VASP (mBJ) predicts that 10-micron-thick 4H-BN at a doping level of 1e16/cm³ (remark: an upper limit) has a log₁₀ tunnelling current density at breakdown of -20 A/cm².